Computed values

Task: estimate the PBE+D3 result for cubic Al₃Te₄ (space group Fd3̄m, #227) (in the Ga₃Te₄ lattice).
Answer: density of states within about 0.4 eV of the Fermi level 0.285 states/eV per atom

Q: What does PW91 give for Re2MoO9 (space group Cmmm) (remark: doubtful)?
A: The density of states within about 0.4 eV of the Fermi level is 0.312 states/eV per atom.